First-principles data

The (100) surface of MgZnTe2 (Pna21) (11.4 Å film) was studied in r2SCAN+D3(BJ)+SOC, where its electron affinity equals 3.14 eV. A slab cut parallel to the (10-10) plane of Y3PtZn3Si2 (roughly 12 angstroms thick, using the ordered phase's crystallographic axes) was studied in HSE12, where its density of states within about 0.2 eV of the Fermi level equals 0.303 states/eV per atom. Within GFN1-xTB (tight binding), Mg at the Si position (next to 6 Si) in ordered Ge0.125Si0.875 (#166) (1/28 substitution) is found to have a density of states within about 0.4 eV of the Fermi level of 0.710 states/eV per atom. Within r2SCAN+rVV10, a neutral K vacancy in ordered Rb1.5K0.5AgP (#6) (cell size N_atoms = 32) is found to have a calculated widest gap near the Fermi level of 1.378 eV and a calculated gap between filled and empty levels of 0.000 eV. Ti4NiAg (#123) was studied in MACE-MPA-0 (machine-learned potential), where its volume equals 16.0 Å³ per atom. Within r2SCAN+D3(BJ), ordered Ga0.4Al0.6As (#8) (remark: doubtful) is found to have a mean electron effective mass of 0.34 electron masses. Within LDA, the (111) surface of vacancy-ordered double perovskite Cs2TeBr6 (Fm-3m) (12.6 Å film) is found to have an ionization potential of 6.32 eV. O at the N position (site 3 of 3) in Ti5NbC3N3 (#156) (1/12 substitution) was studied in PBEsol, where its substitution energy equals -1.81 eV. Within PBEsol, HfZrTi2Te6 (Pm) is found to have a volume of 25.2 Å³ per atom. Within MS2, SrMg5In2 (#71) is found to have a density of states within about 0.4 eV of the Fermi level of 0.382 states/eV per atom. Within r2SCAN, a Rh substitutional in α-Sn (#227) (1/32 substitution) is found to have a substitution energy of 0.97 eV. the ZnInGa(001) surface (#12) (11.9 Å thick film) was studied in r2SCAN, where its work function equals 4.16 eV.